GGA-PBE run on Ga4PAs2Sb (#156), C_P defect, 1 in 4 finished: theoretical gap between the highest occupied and lowest unoccupied levels = 0.000 eV